Calculated properties

At the r2SCAN+rVV10 level, ZrO₂:Gd (Pca2₁, 6.25% cation-site substitution, 1.56% of O sites vacant for charge balance) ((001) film, -1% biaxial strain, Zr₃₀Gd₂O₆₃ SQS cell, single domain, axis 1 = long axis, axis 3 ∥ P (fluorite reference)) (remark: not checked against measurements) shows a second-order elastic constant C44 of 74 GPa, a second-order elastic constant C55 of 80 GPa and a second-order elastic constant C66 of 118 GPa.

At the DFT (LDA) level, HfO₂:Sr (Pca2₁, 6.25% cation-site substitution, 3.12% of O sites vacant for charge balance) ((111) film, +2% biaxial strain, Hf₃₀Sr₂O₆₂ SQS cell, single domain, axis 1 = long axis, axis 3 ∥ P (fluorite reference)) (remark: not checked against measurements; the polar phase is strongly distorted) shows a second-order elastic constant C44 of 79 GPa, a second-order elastic constant C55 of 64 GPa and a second-order elastic constant C66 of 70 GPa.